Computed values

Within rev-vdW-DF2, Cr(C6H6)2(s) (molecular crystal, space group Pa-3, 4 formula units per primitive cell) (remark: this method missed its lab check on differences between like compounds) is found to have a change in zero-point energy on sublimation of -2.1 kJ/mol. A vacancy of O next to a vacancy of O in β-Ga2O3 in C2/m (on the O site with 3 Ga neighbours at a mean 1.91 Å and the O site with 4 Ga neighbours at a mean 2.01 Å, net spin 1 μB at charge +3 and 0 μB at charge +2, in a metastable form at charge +2) was studied in r²SCAN (remark: one charge is never the lowest (negative U); the pair isn't bound at some charges; this method missed its lab check), where its transition level above valence band (+3/+2) equals 0.81 eV and its transition level below conduction band (+3/+2) equals 2.22 eV. Within rev-vdW-DF2, the surface reaction Ti(NH2)Cl_ads → TiCl_ads + NH2_ads at the N/Ti-terminated (100) surface of TiN is found to have a Ti-N distance in the transition state (breaking bond) of 3.19 Å, a magnitude of the transition state's imaginary frequency (rigid slab) of 101 cm-1, a net Bader charge on the adsorbate in the transition state of -0.33 e and a zero-point correction to the forward barrier of -0.01 eV. Within PBE0-D3(BJ)/SMD//B3LYP-D4 with no outer waters and a literature proton hydration energy, the aqueous equilibrium [MoO2(C2O4)(OH)(H2O)]⁻ ⇌ [MoO3(C2O4)]²⁻ + H2O + H⁺ (ligand, in any protonation state: oxalate) (remark: the same calculation in ωB97M-V/SMD missed its lab check; the method's mean absolute error on like measurements is 4.1 log units) is found to have a pKa at 25 °C of 4.2. Within r2SCAN+rVV10, the reaction AlCl2* + F* + SiCl4(g) → AlCl3* + SiFCl3(g) at a top Al atom (originally bonded to 3 O and 3 F) on (0001) surface of fluorinated α-Al2O3, 15.3 F atoms/nm² (1.37 nm² cell) (remark: not checked against measurements; a state may be metastable) is found to have a reaction energy of the ligand's uptake of 0.89 eV. The etch step (*O)3ZrF + HF(g) + H2O(g) → (*O)2ZrF2···*OH + H2O(g) (HF adding across the Zr-O back bond, with H2O as the proton's relay; Zr in place of the reacting Si atom) on α-cristobalite SiO2(101) at a single-silanol coverage of 4.9 groups/nm² (1.63 nm² cell) was studied in HSE06-D3(BJ)//r2SCAN+rVV10 with a CCSD(T) cluster correction (remark: not checked against measurements; a better way to the gas may need less), where its desorption energy of the gaseous product equals 0.77 eV. the transition state in the aqueous cleavage of the Si-Si bond of Si(SiH3)2(OH)-SiH3 (a cluster model of silicon) by water (helped by H3PO4) (3 further explicit waters, etchant at 1 mol/L, direct path with no adduct; at this point: Si-O forms, Si-Si breaks and 3 H transfers) was studied in B3LYP-D4/C-PCM, where its Si-Si distance (bond to the leaving group) equals 3.615 Å, its magnitude of the imaginary frequency equals 48 cm-1, its Si-O distance (forming bond) equals 1.702 Å and its angle between the forming bond and the bond to the leaving group equals 161 degrees. Within HISS, a Ge vacancy near the interface of pseudomorphic Si0.75Ge0.25 on Si(001) (7.6 Å into the Si0.75Ge0.25 from interface 1, at a site bonded to 2 Ge + 2 Si) (remark: one site in one model; a nearby site is lower; a lower state of another sort isn't counted; the same calculation in HSE06 missed its lab check) is found to have an effective correlation energy U (charge -1) of 0.27 eV. an isolated pair of neutral Si and Nb atoms (lowest electronic state found, positive if the Nb end is positive) was studied in scalar-relativistic r2SCAN, where its dipole moment (0.2 Å apart) equals -1.62 D, its dipole moment (0.25 Å apart) equals -2.36 D, its dipole moment (0.3 Å apart) equals -3.02 D, its dipole moment (0.35 Å apart) equals -3.12 D, its dipole moment (0.4 Å apart) equals -3.09 D and its dipole moment (0.45 Å apart) equals 2.16 D. The reaction RuO3(OH)* + H2 → RuHO3* + H2O on hydroxylated monoclinic ZrO2(-111), with 4.5 bridging OH per nm², carrying the product of O-H* + RuO4 → O-RuO3(OH)* (1.33 nm² cell, gas at 10 Pa) was studied in transition-state theory on rev-vdW-DF2//r2SCAN+rVV10 (remark: not checked against measurements; with estimated vibrations), where its log10 of the net rate per site in s⁻¹, ignoring competing reactions (150 °C) equals -9.5, its log10 of the net rate per site in s⁻¹, ignoring competing reactions (250 °C) equals -7.1, its log10 of the net rate per site in s⁻¹, ignoring competing reactions (350 °C) equals -5.5 and its log10 of the net rate per site in s⁻¹, ignoring competing reactions (450 °C) equals -4.4. The reaction HfCp2Cl2 → C10H9Cl2Hf* + H* (by C-H scission; HfCp2Cl2 = dichlorobis(cyclopentadienyl)hafnium) at a full inhibitor layer of aniline (bound by aniline → C6H6N* + ½ H2; 1.9 per nm²) on clean Ru(0001) (1.57 nm² cell) was studied in r2SCAN+rVV10 (remark: not checked against measurements), where its transition-state energy (relative to the separated reactants) equals -0.57 eV, its activation barrier (from the adsorbed state) equals 0.49 eV, its shift of the transition-state energy by the inhibitor (inhibited less uninhibited surface, each at its best site) equals 1.53 eV and its reaction energy (from the separated reactants to the adsorbed products) equals -1.17 eV. An O atom (neighbours Ga at 1.85 Å (which has 3 O), Ga at 1.89 Å (5 O), Zn at 1.94 Å (5 O); 3.2 Å from the defect) at an O vacancy holding one H (charge 0; as H on metal; the missing O was bonded to 1 In, 1 Ga and 2 Zn; nearest metals Ga at 1.8 Å, Zn at 2.1 Å, In at 2.4 Å, Zn at 2.5 Å and Ga at 3.5 Å) in amorphous InGaZnO4 (cooled at 3 K/ps) was studied in HSE06 on r2SCAN geometries (remark: a learned potential made the glass; it may ionize in a larger cell; this form is never the stable one in HSE06), where its net s spin on the atom (in its PAW sphere) equals 0.006 electrons and its net p spin on the atom (in its PAW sphere) equals 0.056 electrons. the second transition state in the aqueous cleavage of the Si-O bond of Si(OH)3-OB(OH)2 (a cluster model of borosilicate glass) by F⁻ (3 further explicit waters, etchant at 1 mol/L, associative path; at this point: Si-O breaks) was studied in B3LYP-D4/C-PCM, where its Si-O distance (bond to the leaving group) equals 2.334 Å and its magnitude of the imaginary frequency equals 115 cm-1. Within ωB97X-D3(BJ), gaseous Rh(NH2)3⁺ (doublet, cation of: triamidorhodium) is found to have a Rh-N distance (center to ligand) of 1.820 Å and a N-Rh-N angle of 120 degrees. Within B3LYP-D4/C-PCM, the second intermediate in the aqueous cleavage of the Hf-O bond of Hf(OH)3-OHf(OH)3 (a cluster model of HfO2) by F⁻ (1 further explicit water, etchant at 1 mol/L, a path on which the metal first binds the new group; at this point: with the bond whole and a new group other than water on the metal) is found to have a Hf-O distance (bond to the leaving group) of 2.160 Å, a Hf-F distance (new bond) of 2.010 Å and an angle between the new bond and the bond to the leaving group of 178 degrees. polar orthorhombic (space group No. 29) ZrO2 co-substituted with Y (12.5% of cation sites) and Ti (6.25% of cation sites) plus compensating O-site vacancies (3.12% of O sites) (stress-free, one quasi-random Zr26Y4Ti2O62 cell, uniform polarization reversal with oxygen crossing the cation planes, through Pbcm) was studied in r2SCAN+rVV10 (remark: the polar phase is strongly distorted), where its volume per cation site (at the transition state) equals 34.06 Å³ and its calculated band gap (at the transition state) equals 3.42 eV. an extra Ru atom in amorphous GeSe2 (Fermi level at mid-gap) was studied in r2SCAN+rVV10 on r2SCAN geometries (remark: not checked against measurements; a learned potential made the glass; the guest binds to a flaw of the glass in some cells), where its most stable charge state equals 0.00 e. Within r²SCAN, an O vacancy (charge +1; the missing O was bonded to 4 Zn; nearest metals Zn at 1.9 Å, Zn at 1.9 Å, Zn at 2.7 Å, Zn at 2.7 Å and Zn at 3.4 Å) in amorphous 1:1:4 indium-gallium-zinc oxide (remark: not checked against measurements; a learned potential made the glass; it may ionize in a larger cell; this form is never the stable one in HSE06) is found to have a standard deviation of the whole ESR pattern from In, Ga and H hyperfine splittings of 14.4 mT, a standard deviation of the whole ESR pattern from In, Ga and H hyperfine splittings (without the nucleus that adds most) of 10.3 mT and a participation ratio of the spin (as a share of a cell of about 160 atoms) of 0.059. Within ωB97M-V//ωB97X-D3(BJ), the gas-phase reaction ScCl3(CO)⁻ → ScCl2(CO)⁻ + Cl (remark: not checked against measurements; a ground state's spin is unsure) is found to have a dissociation energy at 0 K of 5.36 eV. Within r2SCAN+rVV10, the etch step (*Ge)2GeCl2 + Cl2(g) → (*Ge)GeCl3 + *GeCl (Cl2 breaking the Ge-Ge back bond; once the site has reacted with 1 Cl2) on Ge(100)-(2×1), with one Cl on each dimer atom (1.28 nm² cell) (remark: includes the strain of a crowded layer) is found to have a Ge-Cl distance at the transition state (a bond that the reaction forms, shorter of two) of 2.98 Å, a Ge-Cl distance at the transition state (a bond that the reaction forms, longer of two) of 4.41 Å, a Cl-Cl distance at the transition state (a bond that the reaction breaks) of 2.09 Å, a Ge-Ge distance at the transition state (a bond that the reaction breaks) of 2.75 Å and a lower bound on the transition state's imaginary frequency of 31 cm-1. H2 adsorbed on amorphous Ta2O5 with an OH density of 4.7 per nm², holding the product of O-H* + MoF6 → O-MoF5* + HF (1.27 nm² cell) was studied in r2SCAN+rVV10 (remark: one patch of a glass that a learned potential made; the precursor's own reaction is doubtful; the slab has a lower form), where its shortest distance from the molecule's H to the surface's H equals 2.01 Å and its net Bader charge of the adsorbed molecule equals 0.01 e. gaseous Co(acac)3 (name: tris(acetylacetonato)cobalt) was studied in ωB97M-V without VV10//ωB97X-D3(BJ) (remark: not checked against measurements), where its mean static electronic polarizability equals 36.4 Å³. Within r2SCAN+rVV10, monoclinic (P21/c) ZrO2 with Ga on 6.25% of the cation sites and Ta on 6.25% of the cation sites (stress-free, one quasi-random Zr28Ga2Ta2O64 cell) (remark: not checked against measurements) is found to have a mean optical permittivity of 4.89. the Rb + Xe system (two neutral atoms in free space) (lowest electronic state found) was studied in scalar-relativistic r2SCAN, where its highest occupied orbital energy (0.7 Å apart) equals -3.16 eV, its highest occupied orbital energy (0.8 Å apart) equals -2.76 eV, its highest occupied orbital energy (0.9 Å apart) equals -2.48 eV, its highest occupied orbital energy (1 Å apart) equals -2.19 eV, its highest occupied orbital energy (1.1 Å apart) equals -2.86 eV and its highest occupied orbital energy (1.2 Å apart) equals -3.03 eV.